| Compound | System | Theory | Remark | Energy change on moving the solute from a substitutional site in bulk IrAl to the segregation site [eV] |
|---|---|---|---|---|
| S substituting for Al at the Σ5 (310)[001] symmetric tilt grain boundary in CsCl-type IrAl | substituting on the most open Al site, one solute atom per 0.85 nm² | DFT (r2SCAN) | not checked against measurements | -2.19 |